Calculated properties

According to r2SCAN+rVV10, rhombohedral Ba$_{3}$S$_{2}$ in R$\bar{3}$m has an elastic stiffness C11 of 45.4 GPa, an elastic stiffness C12 of 15.7 GPa, an elastic stiffness C13 of 14.4 GPa, an elastic stiffness C33 of 50.3 GPa, an elastic stiffness C44 of 0.8 GPa and an elastic stiffness C14 of -1.5 GPa. At the r²SCAN level, CoAu2Sn4 in C2/m shows an elastic stiffness C11 of 151 GPa, an elastic stiffness C12 of 37.5 GPa, an elastic stiffness C13 of 49.9 GPa, an elastic stiffness C22 of 127 GPa, an elastic stiffness C23 of 80.6 GPa and an elastic stiffness C33 of 116 GPa.